Calculated properties

r2SCAN meta-GGA run on Mo3NiB3 (Cmcm, orthorhombic) finished: energy of formation = -0.51 eV per atom
rSCAN run on ordered Ga0.6Al0.4As0.2Sb0.8(100) slab (Imm2, orthorhombic), 8.6 Å thick finished: electron affinity = 4.23 eV
DFT-LDA run on Co3Pd(100) slab (Imm2, orthorhombic), 7.7 Å thick finished: theoretical band gap = 0.00 eV
HSE06 hybrid DFT run on GeBiGaSe4, 2D sheet finished: ionization potential = 5.69 eV
PET-OMat-S (machine-learned potential) run on HfNiSi (F-43m) finished: shear modulus (Hill average) = 94.28 GPa, Young's modulus (Hill average) = 236.3 GPa, elastic constant C11 = 293.8 GPa, elastic constant C12 = 92.59 GPa, elastic constant C44 = 90.29 GPa, Poisson's ratio (Hill average) = 0.253
PET-MAD-S 1.6 (machine-learned potential) run on MoO3 (P6/mmm) finished: elastic constant C44 = 60.73 GPa, Poisson's ratio (Hill average) = 0.234, longitudinal speed of sound in a polycrystal = 8.704 km/s, transverse speed of sound in a polycrystal = 5.131 km/s, elastic Debye temperature = 688.1 K [measured: MoO3 (Pnma): Debye temperature 340 K (calorimetric, specific heat)]
WC run on C54 titanium disilicide(001) slab (Fddd, orthorhombic), 4.3 Å thick finished: work function = 3.98 eV [measured: TiSi2 (Fddd): work function 4.1 eV]
MACE-MPA-0 (machine-learned potential) run on Cu2H (C2/m, monoclinic), Va_H^0, H-rich case, periodic cell with 36 atoms finished: defect formation energy = -0.20 eV
PET-OMAD-S (machine-learned potential) run on cadmium germanium nitride (CdGeN2) (P3m1, trigonal) finished: bulk modulus = 127 GPa
DFT-LDA run on FeB-type titanium monosilicide(001) slab, 10.0 Å thick finished: density of states within about 0.2 eV of the Fermi level = 0.894 states/eV per atom
HSE06@PBE run on ordered In0.5Ga0.5Se, 2D sheet finished: theoretical widest gap near the Fermi level = 2.273 eV, theoretical gap between filled and empty levels = 2.273 eV
HSE06 hybrid DFT run on boron nitride (BN), 2D sheet finished: ionization potential = 6.58 eV
DFT (PBE) run on lithium indium oxide (LiInO2) (R-3m, rhombohedral), As_O, substitution level 1/14 (remark: doubtful: it includes the strain energy of another functional's geometry) finished: substitution energy = 5.61 eV
BLYP run on triiron silicide (Fe3Si) (Fm-3m, cubic), (110) facet, 7.8 Å thick finished: theoretical band gap = 0.00 eV [measured: bulk Fe3Si (Fm-3m): band gap 0 eV (metallic, no gap)]
DFT (PBE) run on NbMoPd2Si2(100) slab (Pmn2_1, orthorhombic), 5.6 Å thick finished: theoretical band gap = 0.00 eV
r2SCAN meta-GGA run on NiAs-type CrSb (P63/mmc), (11-20) surface, 4.0 Å film finished: work function = 5.42 eV